First-principles data

Within r2SCAN shifted to the HSE06 gap, LaBiO2S (space group P3m1) is found to have an absorption threshold for vertical transitions at α = 1 μm⁻¹ of 3.90 eV, a calculated optical absorption onset relative to Eg of 0.41 eV, an absorption threshold for vertical transitions at α = 10 μm⁻¹ of 4.00 eV, an optical absorption coefficient for vertical transitions at a wavelength of 589 nm of 0.00 per μm and a maximum theoretical PV efficiency for a 0.5-micrometer-thick absorber (direct absorption only) of 0.1 %.